At the DFT-r2SCAN level, LaMnNi2 (space group Fm-3m, cubic) shows a volume per atom of 18 Å3/atom.
According to r2SCAN+U, CuFeSiO4 (space group Imma, orthorhombic) has a volume per atom of 10 Å3/atom.
At the DFT-PBE level, LiBC (space group P-6m2, hexagonal) shows a volume per atom of 8 Å3/atom.
At the DFT-r2SCAN level, Cs2AgCuO2 (space group Amm2) shows a volume per atom of 28 Å3/atom.
According to DFT-r2SCAN, Li4Fe6O11 (space group C2, monoclinic) has a volume per atom of 12 Å3/atom.
At the DFT-r2SCAN level, Sc2CI (space group P6_3/mmc, hexagonal) shows a volume per atom of 19 Å3/atom.
According to r2SCAN+rVV10, Li3MnPS (space group P4/nmm, tetragonal) has a volume per atom of 16 Å3/atom.
At the DFT-r2SCAN level, Na2MgBeH6 (space group P-1, triclinic) shows a volume per atom of 12 Å3/atom.
At the DFT-r2SCAN level, Gd2NiGe2 (space group C2/m, monoclinic) shows a volume per atom of 20 Å3/atom.
According to DFT-r2SCAN, Co2Al2Si (space group P-4c2) has a volume per atom of 12 Å3/atom.
According to r2SCAN+rVV10, Cs2FeCl5 (space group P4/mmm, tetragonal) has a volume per atom of 32 Å3/atom.
According to DFT-PBE, CsAgZrTe3 (space group Cmcm, orthorhombic) has a volume per atom of 35 Å3/atom.
According to r2SCAN+U, MnAuF5 (space group C2/c, monoclinic) has a volume per atom of 15 Å3/atom.
At the DFT-r2SCAN level, CuFeO3 (space group Imm2, orthorhombic) shows a volume per atom of 11 Å3/atom.
At the DFT-r2SCAN level, Mo2Be10C7 (space group R-3m) shows a volume per atom of 7 Å3/atom.
At the DFT-r2SCAN level, VReGe2As2 (space group P2_1/m, monoclinic) shows a volume per atom of 16 Å3/atom.